DFT results

| Formula | Symmetry | Theory | Density [g/cm³] | Energy above competing phases [meV/atom] | Cohesive energy [eV/atom] |
|---|---|---|---|---|---|
| BaSrS4 | P4/nbm | r2SCAN meta-GGA | 3.79 | 50 | 4.23 |
| monoclinic O3PRb | P2_1/c | r2SCAN meta-GGA | 3.29 | -85 | 4.98 |